DFT results

Crystal	Space group	Case	Functional	Remark	Defect formation energy [eV]
InAlPAs	Pm	neutral Al interstitial, 24-atom cell, from the pure elements	GGA-PBEsol	doubtful	2.84
Si4C3Ge	Amm2	neutral germanium-on-silicon antisite defect (Ge_Si) (next to 2 C), 32-atom simulation cell, with respect to the elemental phases	PET-OMat-S (machine-learned potential)	-	0.97
MgCuAl2	Cmcm	neutral native aluminum interstitial (Al_i), 32-atom simulation cell, with respect to the elemental phases	r²SCAN+rVV10	doubtful: it includes the strain energy of another functional's geometry	1.97
LaIrSi3	I4mm	neutral iridium-on-lanthanum antisite defect (Ir_La), 25-atom simulation cell, with respect to the elemental phases	rSCAN	doubtful: it includes the strain energy of another functional's geometry	4.45
Sc2AuGaTe5	P3m1	neutral native gold interstitial (Au_i), 36-atom simulation cell, with respect to the elemental phases	PET-OMAD-S (machine-learned potential)	doubtful: it includes the strain energy of another functional's geometry	-0.51
MgZn2O3	I-4m2	neutral O vacancy (next to 4 Zn), under -2.4% of biaxial strain in the (001) plane, 30-atom cell, from the pure elements	BLYP	doubtful: it includes the strain energy of another functional's geometry	3.18
hexagonal rhenium diboride	P63/mmc	neutral rhenium vacancy (V_Re), Re-rich case, periodic cell with 24 atoms	DFT-LDA	doubtful: it includes the strain energy of another functional's geometry	6.40
MgZnO2	P-6m2	neutral fluorine at an interstitial site (F_i), 32-atom simulation cell, with respect to the elemental phases	RPBE	doubtful: it includes the strain energy of another functional's geometry	0.07
SnSi5	P31m	neutral silicon-on-tin antisite defect (Si_Sn), Si-rich case, periodic cell with 36 atoms	PET-OMat-S (machine-learned potential)	-	0.18
SrHfCu10	P6/mmm	neutral copper vacancy (V_Cu) (site 3 of 3), 36-atom simulation cell, with respect to the elemental phases	GGA-PBEsol	-	0.32
TiMo	Cmmm	neutral titanium vacancy (V_Ti), Ti-rich case, periodic cell with 32 atoms	PET-OMat-S (machine-learned potential)	-	2.65
ZrTaIr2Si2	Pmn21	neutral silicon-on-iridium antisite defect (Si_Ir) (site 2 of 2), 24-atom simulation cell, with respect to the elemental phases	GGA-PBE	doubtful: it includes the strain energy of another functional's geometry	1.98
Al2TaNbN4O2	P1	neutral nitrogen vacancy (V_N) (site 4 of 4), 30-atom simulation cell, with respect to the elemental phases	PET-OMat-S+D3(BJ) (machine-learned potential)	-	3.72
TlGaSSe	-	neutral Tl-on-Ga antisite in a sheet, 36-atom cell, from the pure elements	SCAN	doubtful: it includes the strain energy of another functional's geometry	0.14
CdHgS2	P3m1	neutral native sulfur interstitial (S_i), 36-atom simulation cell, with respect to the elemental phases	MACE-MPA-0+D3(BJ) (machine-learned potential)	-	0.93
In5Ga3N8	P-4	neutral Ga-on-In antisite (site 1 of 4), 32-atom cell, from the pure elements	PBE+D3	doubtful: it includes the strain energy of another functional's geometry	-1.08
Cd2SbPS6	-	neutral cadmium vacancy (V_Cd) in a sheet, 30-atom simulation cell, with respect to the elemental phases	SevenNet-l3i5 (machine-learned potential)	-	2.10
InAl3P4	P3m1	neutral indium vacancy (V_In), 32-atom simulation cell, with respect to the elemental phases	GGA-PBE	-	3.52
wurtzite magnesia	-	neutral magnesium vacancy (V_Mg), Mg-rich case, periodic cell with 36 atoms	PET-OMat-S (machine-learned potential)	-	8.42
Mg5In	P-62m	neutral indium-on-magnesium antisite defect (In_Mg) (next to 2 In and 10 Mg), Mg-rich case, periodic cell with 36 atoms	PET-OMAD-S (machine-learned potential)	-	0.13
indium	R-3m	neutral hydrogen at an interstitial site (H_i), 27-atom simulation cell, with respect to the elemental phases	vdW-DF-cx	doubtful: it includes the strain energy of another functional's geometry	0.85
cubic potassium antimonide	Fm-3m	neutral antimony vacancy (V_Sb), K-rich case, periodic cell with 32 atoms	GGA-PBEsol	doubtful	1.42
niobium metal	-	neutral hydrogen at an interstitial site (H_i), 32-atom simulation cell, with respect to the elemental phases	GGA-PBE	-	-0.43
HfZrCN	R3m	neutral hafnium vacancy (V_Hf), 28-atom simulation cell, with respect to the elemental phases	GGA-PBEsol	-	6.06
GeSi5N8	Pm	neutral N vacancy (site 8 of 8), 28-atom cell, from the pure elements	GGA-PBEsol	-	5.48
Li2AuGa	F-43m	neutral gold-on-lithium antisite defect (Au_Li) (next to 4 Ga and 4 Li), 32-atom simulation cell, with respect to the elemental phases	GGA-PBEsol	doubtful	0.23
Ga2Al2SnO8	C2/m	neutral gallium vacancy (V_Ga), 39-atom simulation cell, with respect to the elemental phases	DFT-LDA	doubtful: it includes the strain energy of another functional's geometry	10.98
GaAl5Sb6	Pm	neutral Ga-on-Sb antisite (site 3 of 6), 24-atom cell, from the pure elements	PBE+D3	doubtful: it includes the strain energy of another functional's geometry	1.69
NaLiNb2O6	R3	neutral lithium vacancy (V_Li), 40-atom simulation cell, with respect to the elemental phases	PET-OMat-S (machine-learned potential)	-	3.88
Ta5NbC3	P1	neutral tantalum vacancy (V_Ta) (site 2 of 5), 36-atom simulation cell, with respect to the elemental phases	GGA-PBEsol	-	5.65
Hf2SSe2Te	P3m1	neutral native tellurium interstitial (Te_i), 24-atom simulation cell, with respect to the elemental phases	PET-OMat-S (machine-learned potential)	doubtful: it includes the strain energy of another functional's geometry	2.72
Y3InN4	Pmmm	neutral yttrium-on-indium antisite defect (Y_In), 32-atom simulation cell, with respect to the elemental phases	DFT-LDA	doubtful: it includes the strain energy of another functional's geometry	-4.36